Computed values

formula	space group	case	method	distance from Pd to its nearest atom (in the bulk) [Å]	Löwdin charge of Pd (in the bulk) [e]
Ru	P6₃/mmc	Pd at an Ru lattice site, (0001)⟨11-20⟩ edge dislocation,, Burgers vector 1/3⟨11-20⟩, line along ⟨1-100⟩, glide plane (0001), one defect per 9.3 Å of line	PBEsol	2.66	0.30